Within r2SCAN meta-GGA, ZnPd$_6$Fe$_2$ [No. 69] is found to have a V$_{zz}$(Fe) of -1.19 ×10²¹ V/m², a (V$_{xx}$ − V$_{yy}$)/V$_{zz}$ at the Fe site of 0.69, a V$_{zz}$(Zn) of 0.38 ×10²¹ V/m², a (V$_{xx}$ − V$_{yy}$)/V$_{zz}$ at the Zn site of 0.28, an unsigned quadrupole coupling constant (QCC) of Zn of 1.13 MHz and a highest nuclear quadrupole resonance frequency of zinc of 0.335 MHz.